| Formula | Space group | Case | Method | Remark | Result | experimental value |
|---|---|---|---|---|---|---|
| SnBi2Te4 | - | I substituting for Te (6-fold site) in a sheet, 6.25% I | WC | doubtful | electron work function 4.02 eV | - |
| ZnMgO$_2$ | R-3m, No. 166 | - | HSE06@PBE | - | computed band gap 4.75 eV | Mg0.5Zn0.5O (alloy): band gap = 4.5 eV (film) |